bare molybdenum(110), reaction [C4H10N]* + MoCl5 → Cl* + [C4H10N]MoCl4 at a full inhibitor layer of butylamine (bound by BuNH2 → C4H10N* + ½ H2; 5.9 per nm²), 1.54 nm² cell, gas at 10 Pa
functional: transition-state theory on r2SCAN+rVV10
remark: not checked against measurements; each molecule is taken to wait as the bound ion; from a constrained structure, not a true saddle; the adsorbed precursor is ionized, so this holds only at about one per cell; the top may be a constrained point on the way into the layer; with estimated vibrations
Arrhenius activation energy of the reaction from the adsorbed state (400 °C): 1.89 eV
log10 of the prefactor of the reaction from the adsorbed state in s⁻¹ (400 °C): 12.4
log10 of the rate constant of the reaction from the adsorbed state in s⁻¹ (400 °C): -1.8

hafnium oxide, primary Hf recoil, monoclinic baddeleyite structure, axes a < b < c, β = 99°, bonded to 7 O, 192-atom cell at 0 K, kicked about 3° off [100], 33° from pointing at a bonded neighbour, on a line that passes 1.1 Å from the O atom 1.7 Å ahead, one trajectory after a recoil of 14.3 eV
functional: PBEsol on r2SCAN geometries
remark: not checked against measurements
energy stored in the relaxed damage: 2.77 eV

an isolated pair of neutral Br and Au atoms, lowest electronic state found, spin-unrestricted
functional: scalar-relativistic Hartree-Fock
remark: unlike r2SCAN's
net number of unpaired spins (0.35 Å apart): 2
net number of unpaired spins (0.6 Å apart): 2

asymmetric 61.9° grain boundary (1 -5 5)/(-7 -1 1) (Σ17) in bcc W
functional: r2SCAN + Landauer transport
remark: this method missed its lab check; a lower structure may exist
specific resistance: 1.62 fΩ m²
mean electron reflection probability (incident from the (1 -5 5) grain): 56.3 %
mean electron reflection probability (incident from the (-7 -1 1) grain): 59.4 %
Landauer conductance per area: 0.3569 ×10¹⁵ S/m²

gaseous Co(CO)(NO), name: carbonyl(nitrosyl)cobalt
functional: ωB97M-V without VV10//ωB97X-D3(BJ)
remark: spin-contaminated
dipole moment: 3.14 D

TiN(111) with a mixed O/OH termination (O:OH = 2:1) filling all sites of the next N layer, Hf atom (bonded to 4 I, and to O of the surface) of intact adsorbed HfI4, coverage 1.08 per nm²
functional: r2SCAN+rVV10
remark: an idealized termination
shortest bond length Hf-I: 2.75 Å
longest bond length Hf-I: 2.83 Å
bond length Hf-O (to the surface): 2.02 Å
height above the adsorbate-free surface's top heavy atom: 2.2 Å

cleavage of the Si–O bond by HF in water for the Si(OSiH3)(OH)2-OSiH3 cluster model of SiO2, no further explicit waters, etchant at 1 mol/L, associative path
functional: r2SCAN-D4/SMD//B3LYP-D4
remark: this method missed its lab check
Gibbs energy barrier at 25 °C (largest rise from the reactants or any minimum reached first): 93.0 kJ/mol
log10 of the Eyring rate per bond in s⁻¹ (25 °C, 1 mol/L of etchant): -3.5

Al-N cleavage by OH⁻(aq) in a model of AlN in alkali (cluster: [Al(OH)3-NH2]⁻), 3 further explicit waters, etchant at 1 mol/L, hydrolysis
functional: LC-ωPBE-D3(BJ)/SMD//B3LYP-D4
remark: this method missed its lab check; continuum solvation is poor at so high a charge; includes the metal's uptake of water; the metal may hold too few waters
Gibbs energy of the reactant complex relative to the separated reactants (25 °C): -5.5 kJ/mol
Gibbs energy of the transition state relative to the separated reactants (Al-N breaks, 25 °C): 3.5 kJ/mol
Gibbs energy of the product complex relative to the separated reactants (25 °C): -22.5 kJ/mol

monoclinic HZO (Pc, monoclinic), hydrogen at an interstitial site complexed with fluorine incorporated on the oxygen sublattice, polar orthorhombic phase, Hf and Zr in alternate (001) planes, charge -1, spin 1/2, on the O site with 1 Hf and 2 Zr at a mean 2.11 Å, about C1 symmetry, nucleus: F with 2 Hf at 2.08 to 2.68 Å, 1 H at 2.10 Å, 2 Zr at 2.15 to 2.50 Å and 1 O at 2.38 Å, part of the defect, 2.15 Å from the atom with the most spin
functional: PBEsol on HSE06 geometries
remark: this charge is never the stable one
net spin on the atom (in its Voronoi cell): 0.038 electrons

hydrogen adatom layer on the aluminum-terminated (001) surface of θ-CuAl2, 1.46 nm² cell
functional: rev-vdW-DF2
work function (21.9 per nm²): 5.85 eV
mean Bader charge per adsorbate (21.9 per nm²): -0.75 e

Ca-deficient perovskite CaTiO3 with 1 Ca-site vacancy and 2 Ca-site Y per 8 f.u., lowest arrangement found, stress-free, space group Pm
functional: r2SCAN+rVV10
remark: not checked against measurements
effective coordination number of Ca: 7.5
largest displacement of Ca from its ideal site: 0.32 Å
mean bond length of Ti: 1.945 Å
shortest bond of Ti: 1.822 Å
effective coordination number of Ti: 5.8
largest displacement of Ti from its ideal site: 0.17 Å

H absorbed interstitially just under the Al-terminated Al3Ta(110) surface, 1.4 H atoms/nm², most stable site 2.15 to 4.3 Å deep
functional: rev-vdW-DF2
vibrational frequency of H in the fixed host (lowest of three modes): 509 cm⁻¹
vibrational frequency of H in the fixed host (middle of three modes): 673 cm⁻¹
vibrational frequency of H in the fixed host (highest of three modes): 1647 cm⁻¹

perovskite GdScO3, (001) film at -3% biaxial strain, space group P21/m, pseudocubic axes a ≤ b
functional: LDA
remark: the same calculation in PBEsol on the r2SCAN+rVV10 structure missed its lab check
optical permittivity along a: 4.99
optical permittivity along b: 4.70
optical permittivity along c: 4.99

a-InZnO (In:Zn = 1:5), Zn atom (bonded to 4 O; to 5 O without the defect; 2.55 Å from the defect) at an O vacancy (charge +2; the missing O was bonded to 3 In and 2 Zn; nearest metals In at 2.5 Å, In at 2.5 Å, Zn at 2.5 Å, In at 2.6 Å and Zn at 2.7 Å)
functional: LAK on r2SCAN geometries
remark: such values missed their lab check; a learned potential made the glass
quadrupole coupling C_Q of ⁶⁷Zn: 15.7 MHz

gaseous GaMe3(OMe2), name: (dimethyl ether)trimethylgallium
functional: binary-encounter-Bethe (BEB) theory on Hartree-Fock orbitals with an ωB97M-V threshold
remark: not checked against measurements
total electron-impact ionization cross section at 10 eV: 0.365 Å²
total electron-impact ionization cross section at 12 eV: 1.04 Å²
total electron-impact ionization cross section at 15 eV: 2.53 Å²
total electron-impact ionization cross section at 20 eV: 6.71 Å²
total electron-impact ionization cross section at 30 eV: 12.9 Å²
total electron-impact ionization cross section at 50 eV: 18.2 Å²

aqueous cleavage of the Si-O bond of SiH(SiH3)2-OH (a cluster model of silicon) by HF2⁻, 3 further explicit waters, etchant at 1 mol/L, associative path
functional: PBE0-D3(BJ)/SMD//B3LYP-D4
remark: this method missed its lab check
Gibbs energy barrier at 25 °C (largest rise from the reactants or any minimum reached first): 56.3 kJ/mol
log10 of the Eyring rate per bond in s⁻¹ (25 °C, 1 mol/L of etchant): 2.9

clean strained-Si (001) surface (2×1, −3.0% in-plane strain), reaction In (adatom) + Si (top layer) → In (top layer) + Si (adatom) (an adatom's exchange into the top layer), 2.22 nm² cell
functional: transition-state theory on r2SCAN+rVV10
remark: not checked against measurements
log10 of the rate constant of crossing the barrier in s⁻¹ (400 °C): -0.2
log10 of the rate constant of crossing the barrier in s⁻¹ (600 °C): 2.9
log10 of the rate constant of crossing the barrier in s⁻¹ (800 °C): 4.9
log10 of the rate constant of crossing the barrier in s⁻¹ (1000 °C): 6.2

the aqueous equilibrium [Pb(H2O)6]²⁺ + C4H4O6²⁻ ⇌ [Pb(C4H4O6)(H2O)2] + 4 H2O, ligand, in any protonation state: L-tartrate
functional: PBE0-D3(BJ)/SMD//B3LYP-D4 with 12 explicit outer waters
remark: the same calculation in ωB97M-V/SMD missed its lab check; the method's mean absolute error on like measurements is 2.2 log units
log10 of the binding constant at 25 °C: 6.5

initially bare RuAl(110), after adsorbing 12.0 O per nm², removal of one surface atom as AlO(g), 1.00 nm² cell
functional: RPBE//r2SCAN+rVV10
remark: not checked against measurements; a rebuilt layer, which a real surface needn't reach; an upper bound; r2SCAN+rVV10's magnetism here may be an artefact; this coverage is unstable against its neighbours, or a lower structure was missed
removal energy (at the easiest site found, with any ligands taken from the surface): 6.94 eV

gas-phase reaction MoF6 + Si(NH2)(OSiH3)3 → Mo(NH2)F5 + SiF(OSiH3)3, second reactant: a molecular model of an amino group on oxide; surface modeled: silicon oxynitride
functional: r2SCAN-D4//ωB97X-D3(BJ)
remark: not checked against measurements
reaction enthalpy at 298 K: -47.7 kJ/mol

cubic zirconium trialuminide (Pm-3m, cubic), vacancies created by randomly removing Zr atoms, 5.8 per 100 lattice sites, or 23% of the Zr sites
functional: r2SCAN on PBEsol geometries
density of states at the Fermi level: 0.30 states/(eV atom)

the gas-phase reaction SbI3 + H2O → SbI2(OH) + HI
functional: PBE0-D3(BJ)
remark: not checked against measurements
reaction enthalpy at 298 K: 74.7 kJ/mol
reaction entropy at 298 K and 1 bar: 12 J/(mol K)

(0001) face of bare ruthenium, ordered monolayer of the phosphonic acid C4H11O3P (R-PO(OH)2 → RPO3H* + ½ H2, R = butyl), 3.97 molecules per nm², 1 per cell
functional: rev-vdW-DF2
remark: this kind of calculation missed its lab check; such changes were mostly too negative
change in work function on coating: -2.55 eV

C (Fd-3m), B migration by the vacancy mechanism, path: the lowest for long-range travel, on C's site, paired with a vacancy of C, charge -1
functional: PBEsol
migration barrier: 4.01 eV

Ti-alloyed polar Pca2₁ Hf0.5Zr0.5O2 with Ti on 6.25% of cation sites, (111) film at -2% biaxial strain, one quasi-random Hf15Zr15Ti2O64 cell, uniform polarization reversal with the polar and spacer layers swapping roles
functional: r2SCAN
remark: the same calculation in r2SCAN+rVV10 missed its lab check; real films switch at far lower fields
intrinsic coercive field from the path's steepest slope (forward): 9.3 MV/cm
intrinsic coercive field from the path's steepest slope (backward): 8.8 MV/cm

NH2/NH-terminated amorphous Si3N4 (4.3 NH2/nm², 4.3 NH/nm²), reaction N-H* + MoCl5 → N-MoCl4* + HCl at a full inhibitor layer of 2,2,6,6-tetramethyl-3,5-heptanedione (enol) (bound by Hthd + NH2* → C11H19O2* + NH3; 1.7 per nm²), 1.16 nm² cell
functional: rev-vdW-DF2//r2SCAN+rVV10
remark: not checked against measurements; a higher saddle may lie on the way; from a constrained structure, not a true saddle; its edge-sharing tetrahedra may be unusually reactive; its electronic state is in doubt; one patch of a glass that a learned potential made; the slab has a lower form
activation barrier (from the adsorbed state): 1.86 eV

bare C54-TiSi2(001) substrate against an amorphous HfO2 substrate with 6.7 × 10¹⁴ OH/cm², initial uptake of tetrakis(dimethylamido)hafnium after the inhibitor pyridine (100 Pa; a full layer wherever it stays), precursor at 10 Pa
functional: transition-state theory on rev-vdW-DF2//r2SCAN+rVV10 (no better than guessing on published processes)
remark: this method missed its lab check on sticking probabilities; first steps on ideal surfaces, not a film's selectivity; one patch of a glass that a learned potential made; the slab has a lower form; this approach missed its lab check on selectivity; uptake on TiSi2(001) is rough
log10 of the uptake rate on TiSi2(001) over that on HfO2 (150 °C): -32.7
log10 of the uptake rate on TiSi2(001) over that on HfO2 (250 °C): -28.6
log10 of the uptake rate on TiSi2(001) over that on HfO2 (350 °C): -25.6

substitutional Sn on the Hf site in freestanding 1T-HfS2 monolayer
functional: r2SCAN+rVV10 with spin–orbit coupling
remark: such values missed their lab check
transition level above valence band (-1/-2): 1.84 eV
transition level below conduction band (-1/-2): -0.28 eV
transition level relative to the vacuum level (-1/-2): -4.80 eV

Co diffusion along the Σ5(210)[001] symmetric tilt GB in bcc Nb
functional: RPBE
remark: the same calculation in r2SCAN missed its lab check; may depend on the cell's width
migration barrier of the Co interstitial or interstitialcy (along [1-20]): 2.35 eV

association complex formed by IrF6 and Si2H6 in the gas phase before they exchange ligands to yield IrHF5 and SiH3SiH2F, quartet
functional: ωB97X-D3(BJ)
Ir-F distance (bond that the reaction breaks): 1.98 Å
Ir-F Mayer bond order (bond that the reaction breaks): 0.49
Si-H distance (bond that the reaction breaks): 1.48 Å
Si-H Mayer bond order (bond that the reaction breaks): 0.96
Ir-H distance (bond that the reaction forms): 3.38 Å
Ir-H Mayer bond order (bond that the reaction forms): 0.00

gas-phase dissociative ionization e⁻ + GaMe2(OAc) → GaMe(OAc) + CH3⁺ + 2 e⁻
functional: ωB97M-V//ωB97X-D3(BJ)
remark: not checked against measurements
thermochemical threshold energy at 0 K: 13.08 eV

the gas-phase dissociation Ti(OMe)4 → Ti(OMe)3 + OCH3
functional: PBE0-D3(BJ)//ωB97X-D3(BJ)
remark: not checked against measurements
bond dissociation energy at 0 K: 3.81 eV